Simulation summary

Within r²SCAN, Pd$_2$Ag$_2$Zn intermetallic (I4/mmm, #139) is found to have a DOS within ~0.2 eV of E$_F$ of 0.231 states/eV per atom.
Within GGA-PBEsol, TiPtZnIn intermetallic (F-43m, #216) (cell parameters taken from TiNiZnIn) (remark: doubtful: the average over energy may be far from the value at the Fermi level itself, and can even change the other way) is found to have a DOS within ~0.2 eV of E$_F$ of 0.558 states/eV per atom.
Within r²SCAN, Ni6In5Sn (R32) is found to have a softest optical mode frequency at q = 0 (negative if unstable) of 65.94 1/cm.
Within rVV10, the zirconium titanium tin telluride ZrTiSnTe$_6$ (P3m1, #156) is found to have a mean atomic volume of 31 Å3/atom.
the potassium gold copper sulfide K$_2$AuCuS$_2$ (C2/m, #12) was studied in HSE, where its calculated minimum vertical band gap equals 2.346 eV.
the lutetium lead bromide Lu$_2$PbBr$_2$ (R-3m, #166) was studied in HSE06+D3(BJ), where its calculated minimum vertical band gap equals 1.039 eV.
Within PBE0, the barium calcium phosphide BaCa$_2$P$_2$ (P-3m1, #164) is found to have a calculated bandgap of 2.8 eV.
Within GGA-PBEsol, the barium yttrium copper sulfide BaYCuS$_3$ (Cmcm, #63) (under +3.38% shear between [001] and [010]) (remark: doubtful) is found to have a direction-averaged optical dielectric constant of 7.004 and a n$_∞$ (orientational average) of 2.647.
Within EV93, the lithium yttrium scandium selenide Li$_2$YScSe$_4$ (P2/m, #10) (remark: doubtful) is found to have an electron effective mass of 0.60 m0.
Within GGA-PBEsol, the cesium rubidium copper phosphide Cs$_3$RbCu$_2$P$_2$ (Pm, #6) is found to have an orientationally averaged effective hole mass (harmonic average) of 0.942 m0, a G$_{VRH}$ of 7.14 GPa, a Young's modulus (Voigt–Reuss–Hill average) of 19.18 GPa, a Poisson's ratio ν$_H$ in the Hill approximation of 0.343 and a longitudinal sound velocity v$_l$ (polycrystalline) of 2.557 km/s.
ZrTiPbS2 (Cmcm) was studied in HSE, where its DOS within ~0.2 eV of E$_F$ equals 0.513 states/eV per atom.
Be2 Cd2 S3 Se1 (R3m, #160) (uniaxially strained by -1% along [1-100]) was studied in r²SCAN, where its length of lattice vector a equals 3.794 Å, its cell length c equals 38.77 Å, its D$_{calc}$ equals 4.278 g cm⁻³, its avg. NN distance r$_{NN}$ equals 2.283 Å, its shortest Se–neighbor distance in the first coordination shell equals 2.210 Å and its longest Se bond length in the first coordination shell equals 2.319 Å.